Simulation summary

Formula  Space group  Case  Method  Remark  Density of states within about 0.2 eV of the Fermi energy [states/eV per atom]
Ba  -  (0001) film, about 14 Å thick, with Eu for the outermost Ba  LDA+U  doubtful  1.383
(100)-oriented Ca5LaN4 surface  C2/m  15.2 Å thick  GGA-PBEsol  -  0.349